When an O atom (bonded to 1 In and 3 Zn; 3.17 Å from the defect) at an O vacancy (charge 0; the missing O was bonded to 3 In and 1 Zn; nearest metals Zn at 1.9 Å, In at 2.1 Å, In at 2.2 Å, In at 2.7 Å and Zn at 3.3 Å) in a-InZnO (In:Zn = 1:1) is calculated with HSE06 on r2SCAN geometries (remark: such values missed their lab check; a learned potential made the glass; the structure isn't a minimum in HSE06; it may ionize in a larger cell), the ¹⁷O NMR quadrupolar coupling parameter C_Q is -1.87 MHz.